Q: What does PBEsol give for wurtzite Al0.67Sc0.33N with Ca on 2.08% of the cation sites and Si on 2.08% of the cation sites (stress-free, one quasi-random Al30Sc16SiCaN48 cell)?
A: The static permittivity perpendicular to c (at fixed strain) is 10.11 and the static permittivity along c (at fixed strain) is 13.98.

Task: estimate the r²SCAN+rVV10 result for the reaction Ru* + 2 HCl(g) + 2 PMe3(g) → RuCl2(PMe3)2(g) + H2(g) at the added Ru atom (originally bonded to 3 Ru) on adatom on Ru(0001) (in-plane supercell area: 1.57 nm2) (remark: not checked against measurements).
Answer: overall reaction energy per atom removed -3.26 eV